DFT results

r2SCAN+D3(BJ) gives CSe2 (P42/mnm) (at 1.5 GPa) a bulk modulus of 14 GPa.